With rMS-RPBEl, we obtain for Ca2AlIn3O8 in Pm (remark: doubtful: the cell and its end members may not have kept one structure) a mixing energy relative to CaAl2O4 and CaIn2O4 in the P21/m structure of 35.9 meV/atom. With LDA, we obtain for Ca2Al3InO8 in Pm, #6 a mixing energy relative to CaAl2O4 and CaIn2O4 in the P21/m structure of 51.85 meV/atom. Calculations on CaAlInO4 in P2_1/m, #11 with rMS-RPBEl yield a mixing energy relative to CaAl2O4 and CaIn2O4 in the P21/m structure of 31.1 meV/atom.